Computed values

[PBE0] monoclinic HfO2, Sr_Hf–F_i pair (remark: Sr_Hf–F_i(-1) can rearrange into a lower defect; the host may rearrange around Sr_Hf–F_i(-1); Sr_Hf–F_i can rearrange into a lower defect; the host may rearrange around Sr_Hf(0); F_i can rearrange into a lower defect): pair binding energy for Sr_Hf[0] + F_i[1−] ⇌ (Sr_Hf-F_i)[1−] (energy released on pairing) = 2.42 eV